W3MoS4Se4 (Pmm2, No. 25), (010) biaxial strain, ε∥ = +2%, ε⊥ = 0
functional: PET-OMat-S+D3(BJ) (machine-learned potential)
energy relative to the unstrained cell: 11.49 meV/atom
mean in-plane stress, positive in tension: 4.708 GPa

Co2SbAsS2 (P21), -1.6% biaxial strain in the (001) plane
functional: PET-MAD-S 1.6 (machine-learned potential)
energy relative to the unstrained cell: 7.343 meV/atom
mean in-plane stress, positive in tension: -4.895 GPa

AlIn2GaN2As2 (P2, No. 3), uniaxial strain ε = -0.8% along [010]
functional: MACE-MPA-0 (machine-learned potential)
energy relative to the unstrained cell: 0.212 meV/atom
uniaxial stress, positive in tension: -0.449 GPa

Ba2Mn2Sb3Bi (I4mm, No. 107), (001) biaxial strain, ε∥ = +3%, ε⊥ = 0
functional: PET-OMat-S (machine-learned potential)
energy relative to the unstrained cell: 11.26 meV/atom
mean in-plane stress, positive in tension: 1.850 GPa

SnCuO2, two-dimensional (2D) nanosheet, uniaxial ε = +1.6% along the shortest lattice translation
functional: DFT (PBEsol)
energy relative to the unstrained cell: 1.448 meV/atom
uniaxial stress, positive in tension: 0.939 N/m

Cu2PbGeS4 (I-4), -2.4% biaxial strain in the (001) plane
functional: PET-MAD-S 1.6 (machine-learned potential)
energy relative to the unstrained cell: 3.831 meV/atom
mean in-plane stress, positive in tension: -1.209 GPa

MgZnO2 (Ima2, No. 46), uniaxial [010] strain of +2.25%, laterally clamped
functional: rigid-ion Morse (force field)
energy relative to the unstrained cell: 3.697 meV/atom
uniaxial stress, positive in tension: 4.370 GPa

SnS2 (I4/m, No. 87), uniaxial strain ε = +0.75% along [001]
functional: DFT (PBEsol)
energy relative to the unstrained cell: 0.359 meV/atom
uniaxial stress, positive in tension: 0.586 GPa

TiSO5 (Pnma, No. 62), (001) biaxial strain, ε∥ = +1.6%, ε⊥ = 0
functional: DFT (PBEsol)
energy relative to the unstrained cell: 4.699 meV/atom
mean in-plane stress, positive in tension: 3.881 GPa

HfSn3O8 (Pmmm, No. 47), under biaxial strain of +3% in the (010) plane
functional: DFT (PBE)
energy relative to the unstrained cell: 31.14 meV/atom
mean in-plane stress, positive in tension: 12.06 GPa

Sc3InN4 (R-3m), -1.5% uniaxial strain along [1-100]
functional: WC
energy relative to the unstrained cell: 3.023 meV/atom
uniaxial stress, positive in tension: -5.567 GPa

anti-CdI2-type Ta2C, under biaxial strain of -0.5% in the (0001) plane
functional: PET-MAD-S 1.6 (machine-learned potential)
energy relative to the unstrained cell: 1.026 meV/atom
mean in-plane stress, positive in tension: -2.327 GPa